{"compound": "Y6ZrO12", "space_group": "R-3", "method": "r2SCAN+D3(BJ)", "density of states within about 0.4 eV of the Fermi level [states/eV per atom]": 0.752}
{"compound": "Ru6CoCuAl8", "space_group": "P4/mmm", "method": "DFT-PBEsol", "density of states within about 0.4 eV of the Fermi level [states/eV per atom]": 0.633}
{"compound": "BaAu6Si8", "space_group": "R-3", "system": "Ga substituting for Si (6-fold site), 1 in 16", "method": "DFT-r2SCAN", "density of states within about 0.4 eV of the Fermi level [states/eV per atom]": 0.354}
{"compound": "Nb12Al3Sn", "space_group": "#47", "system": "neutral Al antisite on the Nb site (Al_{Nb}) (site 2 of 5), 32-atom cell", "method": "DFT-HSE06", "density of states within about 0.4 eV of the Fermi level [states/eV per atom]": 0.794}
{"compound": "HfWCr4", "space_group": "#216", "system": "substitutional Cu on the Cr site (Cu_{Cr}), 1 in 16", "method": "DFT-HSE06", "density of states within about 0.4 eV of the Fermi level [states/eV per atom]": 0.517}
{"compound": "Mg5Ag5Zn2", "space_group": "#12", "system": "substitutional Sn on the Zn site (Sn_{Zn}), 1 in 6", "method": "r2SCAN+SOC", "density of states within about 0.4 eV of the Fermi level [states/eV per atom]": 0.284}
{"compound": "Y3Zn4Al7", "space_group": "#12", "method": "DFT (LDA)", "density of states within about 0.4 eV of the Fermi level [states/eV per atom]": 0.370}
{"compound": "Hf3Zr9O4", "space_group": "#155", "system": "neutral B interstitial (B_{i}), 32-atom cell", "method": "DFT-PBEsol", "density of states within about 0.4 eV of the Fermi level [states/eV per atom]": 0.638}